Computed values

We ran PBEsol on FePd(10-10) (#194) (9.3 Å thick film) and found that its net magnetization is 1.6 μ_B/atom.
When a chlorine-on-selenium substitution (next to 1 Pt and 2 Zr) in a sheet of ZrPtS<sub>2</sub>Se<sub>2</sub> (doped with 25% chlorine) is calculated with WC (remark: doubtful), the work function φ is 5.8 eV.
Experiment gives GaN (P63mc) a work function of 4.1 eV. When rocksalt GaN(001) (6.3 Å thick film) is calculated with PBEsol, the work function φ is 4.7 eV.
We ran HSE06 on a neutral O vacancy (next to 4 Mg and 2 Zn) in Mg3ZnO4 (Pm-3m) (32-atom cell) and found that its computed largest energy gap near the Fermi level is 3.147 eV and its computed HOMO-LUMO energy gap ΔE<sub>HL</sub> is 3.147 eV.
When Ga<sub>3</sub>B<sub>3</sub>As<sub>2</sub>N<sub>4</sub> (#8) is calculated with PBEsol, the static dielectric constant ε<sub>0</sub> is 18.
Experimentally, NaAlSi2O6 (C2/c) has a refractive index of 1.66 (jadeite, polycrystal, at 589 nm). When jadeite (NaAlSi<sub>2</sub>O<sub>6</sub>) is calculated with PBE, the average ε<sub>∞</sub> is 2.865 and the direction-averaged n(0) is 1.692.
When Zn4Hg4S4TeSe3 (P3m1) is calculated with PBE, the energy of mixing ΔE<sub>mix</sub> (reference states: ZnHgSSe and ZnHgSTe, both in space group P3m1) is 1.434 meV atom⁻¹.
We ran r2SCAN on a neutral arsenic interstitial in Al<sub>4</sub>P<sub>3</sub>As (#160) (48 atoms/cell) (remark: doubtful) and found that its computed largest energy gap near the Fermi level is 0.380 eV.
When In<sub>2</sub>AlNSb<sub>2</sub>(11-20) (#156) (6.2 Å thick film) is calculated with PBEsol, the average nearest-neighbor distance ⟨d<sub>NN</sub>⟩ is 2.353 Å, the film thickness (nucleus to nucleus) is 5.273 Å and the smallest interatomic separation is 1.801 Å.
When Ca<sub>6</sub>As<sub>3</sub>Br<sub>2</sub>Cl (#157) is calculated with PBEsol, the VRH shear modulus G is 7.58 GPa, the E<sub>VRH</sub> is 21.22 GPa, the ω<sub>max</sub>(Γ) of the simulation cell is 243.6 cm-1, the energy of mixing ΔE<sub>mix</sub> (reference states: Ca<sub>2</sub>AsCl and Ca<sub>2</sub>AsBr, both in space group P3m1) is 1.978 meV atom⁻¹ and the ν<sub>H</sub> is 0.399.
When GeO2 (P42/mnm) is measured, a = 4.39, c = 2.86 Å (rutile) and the density is 6.28 g/cm³ (argutite, from X-ray cell). When rutile GeO<sub>2</sub> is calculated with LDA, the a-axis length is 4.383 Å, the c-axis lattice parameter is 2.873 Å, the crystal density is 6.296 g/cm3, the average nearest-neighbor distance ⟨d<sub>NN</sub>⟩ is 1.875 Å and the mean interatomic distance between germanium and its 6 nearest neighbouring atoms is 1.881 Å.
When Al<sub>2</sub>CO(11-20) (#187) (6.9 Å thick film) is calculated with HSE06@PBE, the computed E<sub>g</sub> is 3.4 eV.
We ran PBEsol on Hf<sub>3</sub>ZrN<sub>4</sub> (#221) and found that its a-axis length is 4.506 Å, its crystal density is 12.39 g/cm3, its average nearest-neighbor distance ⟨d<sub>NN</sub>⟩ is 2.253 Å and its mean interatomic distance between zirconium and its 6 nearest neighbouring atoms is 2.253 Å.
When a thin (100)-oriented layer of NbV (approximately 8 Å thick, with Ta on the outermost V sites) is calculated with PBE (remark: doubtful), the average nearest-neighbor distance ⟨d<sub>NN</sub>⟩ is 2.639 Å, the vertical height h between the lowest and highest atoms is 6.308 Å and the nearest-neighbour separation between a substitutional atom and the host film is 2.629 Å.
We ran MACE-MPA-0 (machine-learned potential) on MoIr(11-20) (#187) (8.3 Å thick film) and found that its surface energy per unit area is 3.0 J/m^2.
When an oxygen-on-chlorine substitution in Ca<sub>3</sub>AsCl<sub>3</sub> (#221) (1/12 substitution) is calculated with SCAN (remark: doubtful: it includes the strain energy of another functional's geometry), the substitutional energy is 1.2 eV.